First-principles data

1. beta-trisilicon tetranitride, Ta interstitial (Ta_i), net spin 2 μB at charge +3 and 3 μB at charge +2: r2SCAN (remark: such energies were too low in their lab check) vertical transition energy for radiative electron capture, initial charge state +3 4.47 eV, vertical photoionisation energy for hole release from charge state +3 0.52 eV
2. wurtzite gallium(III) nitride, Fe–Be complex (Fe_Ga–Be_Ga), in its lowest form at each charge: DD-r²SCAN (remark: not checked against measurements) V_rel (q = 0) -3.3 Å^3, dE_f/dε for biaxial strain in the (001) plane, tension positive, q = 0 37 meV/%, minimum ∂E_form/∂ε over orientations, uniaxial tension along [100] with lateral relaxation, charge state 0 2 meV/%, maximum ∂E_form/∂ε over orientations, uniaxial tension along [100] with lateral relaxation, charge state 0 34 meV/%